Simulation summary

Q: What does r²SCAN ΔSCF on r²SCAN+rVV10 geometries give for a B atom (bonded to 3 F, and to O of the surface) of intact adsorbed BF3 on surface-hydroxylated m-HfO2(001) (7.6 OH_br/nm²) (coverage 0.95 per nm²) (remark: not checked against measurements)?
A: The boron 1s core-electron binding energy shift (ΔCEBE) from B bonded to 3 F in gaseous BF3 is -3.63 eV, the initial-state B 1s chemical shift referenced to B bonded to 3 F atoms in the free BF3 molecule is -1.11 eV and the final-state component ΔE_final of the B 1s shift from B bonded to 3 F in BF3 gas is -2.52 eV.